- a-InGaZnO4 (low density, 5.53 g/cc), O atom (bonded to 3 Ga; 2.68 Å from the defect) at an O vacancy holding one H (charge -1; as H on metal; the missing O was bonded to 1 In, 1 Ga and 2 Zn; nearest metals Ga at 1.9 Å, Zn at 2.0 Å, In at 2.2 Å, Zn at 2.7 Å and Ga at 3.5 Å): r²SCAN (remark: not checked against measurements; a learned potential made the glass; it may ionize in a larger cell; metals trap two of the electrons, and in HSE06 such forms are almost never as stable as charge +1; without the cell's charged background, about 0.2 eV higher per unit of positive charge; with the core hole its sign may differ) O 1s XPS binding energy shift (initial-state approximation) referenced to the mean of all O sites in the defect-free film 0.46 eV, initial-state ΔBE(O 1s) vs. the same atom without the defect -0.02 eV